{"formula": "B6LaMn12", "sg": "R-3m, no. 166", "case": "double counting: fixed, kelvin: 600", "xc": "PBEsol+DMFT at 600 K with a fixed double counting, paramagnetic", "energy gap from paramagnetic DMFT [eV]": 0.0, "mass renormalisation factor within DMFT": 1.8, "Sommerfeld coefficient γ per formula unit from DMFT [mJ/(mol K²)]": 94.2, "largest persistent on-site moment along one axis in the paramagnetic DMFT solution [Bohr magnetons]": 0.8, "maximum root-mean-square z component of the instantaneous local moment in DMFT [Bohr magnetons]": 2.15}
{"formula": "double perovskite Ba2CaO6Te", "xc": "DD-r2SCANH with spin-orbit coupling", "calculated E_gap [eV]": 6.63}